alpha-Al2O3 (R-3c), Zr–Zr complex (Zr(Al)–Zr(Al)), charge -1, spin 1/2, about Ci symmetry, nucleus: Al with 6 O at 1.82 to 1.99 Å, 3.24 Å from the atom with the most spin, mean of 2 alike; HSE06; ²⁷Al nuclear quadrupole coupling constant (NQCC): -4.27 MHz; η: 0.45; Voronoi atomic spin population ρ: 0.005 electrons; l = 0 projected spin population in the atom's PAW sphere: 0.002 electrons; d-projected spin magnetization within the atom's PAW sphere: 0.001 electrons
hydrogenated amorphous silicon carbonitride (SiCN:H) with 21% H (modelled as Si46N32C26H28), reaction Si-H + H2 → Si-H + H2 of one molecule with one Si-H bond, at one 1.49 Å bond picked as typical, with the attacked Si bonded to 1 H, 2 N and 1 C, and the leaving H to 1 Si, with the molecule beside it, before it reacts; r2SCAN+rVV10 (remark: the glass is a bond-switching model); q_Bader(attacked Si): 2.90 e; Bader charge on the leaving H atom: -0.67 e; atoms-in-molecules (AIM) net charge of the molecule's attacking hydrogen: 0.00 e; Bader charge on the transferred H atom: 0.00 e
1T-HfS2 (P-3m1), Sr at the Hf position, in the growth that favours it most, with chemical potentials relative to the elements of -5 eV for Sr and -5.1 eV for Hf; r2SCAN+rVV10 with HSE06 band edges (remark: not checked against measurements); defect formation energy at the valence band maximum (q = +2): 2.04 eV; defect formation energy at the valence band maximum (q = 0): 3.08 eV; defect formation energy at the valence band maximum (q = -2): 4.61 eV; formation energy with the Fermi level at midgap: 2.75 eV
GeTe (R3m), polar rhombohedral structure, in tension along [10-1-1], other stresses relaxed; r²SCAN (remark: this method missed its lab check; the functionals may not fail in the same way); ideal strength in tension (first peak of the true stress vs. strain curve): 1.56 GPa; ideal strength normalized by Young's modulus: 0.041
ScAl (Pm-3m), Ta migration by the vacancy mechanism, on Al's site, paired with a vacancy of Al; optB86b-vdW on r2SCAN geometries (remark: the same calculation in r2SCAN missed its lab check; the whole cell distorts, so it may depend on the cell's size; an upper bound); activation energy of diffusion at a fixed vacancy concentration: 2.82 eV
step in which adsorbed W(CH3)Br4 and adsorbed H react to give adsorbed WBr4 and adsorbed CH4 on W(110); optB88-vdW//rev-vdW-DF2 (remark: this method puts whole depositions too far uphill); reaction energy with each species adsorbed separately: -0.15 eV
monoclinic HfO2 (P2_1/c), Li–Si complex (Li(i)–Si(Hf)), charge -1, atom: Si with 3 O at 1.71 to 1.77 Å and 1 Li at 2.21 Å, part of the defect; PBEsol ΔSCF on r2SCAN geometries (remark: such values missed their lab check; the frozen core may make Si's shifts 10 to 20% too large); Si 2p binding energy minus that of silicon substituting for hafnium in charge state 0: -2.91 eV
InF3(01-12), reaction In(dmae)2* + F* → In vacancy + InF(dmae)2(g) (dmae = 2-dimethylaminoethoxide) at a top In atom (originally bonded to 6 F), 1.17 nm² cell; RPBE//r2SCAN+rVV10 (remark: not checked against measurements); desorption energy of the volatile etch product: 1.83 eV
Pt_4/1T-PtSe2 (monolayer), lowest form found, unreacted with the surface; PBEsol (remark: the same calculation in r2SCAN+rVV10 missed its lab check; rests on an intact structure that is metastable against reacting with the surface); binding energy per atom relative to isolated adatoms (positive = bound): 0.74 eV; E_detach (one atom to an isolated adatom): 1.22 eV; per-atom energy with the bulk metal as zero: 2.00 eV; fragmentation energy, N → 2 + 2 atoms, both fragments adsorbed: 1.69 eV
ordered AlSb0.75As0.25 (P-43m), Bi at the Al position, an ordered alloy; DD-RSH-CAM (remark: a charge may not be stable); q_max (stable charge states): 2 e
borophosphosilicate glass (BPSG) with 3 B and 2 P atoms per 14 Si atoms (Si28B6P4O75 cell), reaction Si-O + HBr → Si-Br + H-O of one molecule with one Si-O bond, at one 1.62 Å bond picked for a low transition state, with the attacked Si bonded to 4 O, and the leaving O to 1 B and 1 Si at an angle of 123° to the bond; rev-vdW-DF2 on r2SCAN+rVV10 geometries (remark: not checked against measurements; the glass is a bond-switching model); reactant complex energy with respect to the isolated molecule and the empty glass: -0.23 eV
the intermediate in the aqueous cleavage of the Si-O bond of Si(CH3)(OH)2-OSiH3 (a cluster model of a low-k organosilicate) by H3PO4, 4 further explicit waters, etchant at 1 mol/L, associative path; at this point: adduct; B3LYP-D4/C-PCM; length of the Si–O bond to the leaving group: 1.730 angstrom